Simulation summary

According to MACE-MPA-0+D3(BJ) (machine-learned potential), Zr2PtS4Se2 (P3m1) has an elastic stiffness constant C44 of 10.66 GPa and a Hill-averaged Poisson ratio of 0.250.
According to HSE, AuLaS2 (#51) has a calculated energy band gap of 0.71 eV.
According to HSE, Ag2BaSiSTe3 (#8) (remark: without LO-TO splitting) has a highest Γ-point phonon frequency of 510 1/cm.
At the r²SCAN level, FeNa2O2 (#164) (remark: not the ground state) shows a lowest q = 0 optical phonon frequency ν_opt (minus sign if imaginary) of 71.21 1/cm.